DFT results

(010)-oriented Sn2CuAu surface (Imm2), d_slab = 15.8 Å / DFT (PBE) / electron work function 4.46 eV
(101)-oriented Fe2RbAs2 surface (I4/mmm), d_slab = 3.6 Å / DFT (PBE) / electron work function 3.94 eV
Ti, (0001) film, about 9 Å thick, with Ta for the outermost Ti / DFT (r2SCAN) / electron work function 5.04 eV
(110)-oriented TaHfC2 surface (P4/mmm), d_slab = 11.3 Å / DFT (PBE) / electron work function 3.39 eV
GaInSeTe, neutral In monovacancy (V_In) in a sheet, calculated in a cell of 36 atoms / DFT (PBEsol) (remark: doubtful) / electron work function 4.98 eV
(110)-oriented PdCoFe2 surface (P4/mmm), d_slab = 7.6 Å / DFT (PBE) / electron work function 4.66 eV
(100)-oriented NiPtSi2 surface (Pmn2_1), d_slab = 5.3 Å / DFT (PBE) / electron work function 4.68 eV
WZrC2, slab cut parallel to the (11-20) plane, slab thickness of about 9 Å, surface indexed in the ordered cell / DFT-LDA / electron work function 3.68 eV